We ran r2SCAN meta-GGA on orthorhombic barium metagermanate and found that its ρ_calc is 5.00 g/cc, its energy above the convex hull of competing phases is 14 meV/atom and its atomization energy per atom is 5.34 eV per atom. When BaGeO3 (hexagonal) is measured, the density is 4.73 g/cm³.

We ran r2SCAN meta-GGA on O at an interstitial site (O_i) in TiPtAl (P6_3/mmc) and found that its E_b of one added O atom is 2.14 eV, its volume change on inserting one O atom is 13.1 Å³ and its change in total cell magnetisation on addition of one oxygen atom is 4.51 Bohr magnetons.

We ran r2SCAN meta-GGA on Be at an interstitial site (Be_i) in γ-Ni31Si12 (remark: with one Ni atom pushed out of its site) and found that its volume change on inserting one Be atom is 8.0 Å³.

When LiTa3O8(110) surface (C2/c) is calculated with band alignment in G0W0 (on r²SCAN's bands) (remark: edges about 1.3 eV higher on a face of like energy), the G0W0 ionization potential of the most stable surface is 10.34 eV and the one-shot GW electron affinity at the most stable facet is 4.98 eV.